1. rhombohedral Al2GaInP4 (R3m), +1.5% strain along [0001], no Poisson relaxation: GFN1-xTB (tight binding) total energy per atom referenced to zero strain 2.089 meV/atom, axial stress under uniaxial loading (tensile positive) 1.940 GPa
2. hexagonal close-packed palladium, (10-10) in-plane biaxial strain of +2%, no out-of-plane cell relaxation: GFN1-xTB (tight binding) total energy per atom referenced to zero strain 11.46 meV/atom, average in-plane stress (tensile positive) 5.559 GPa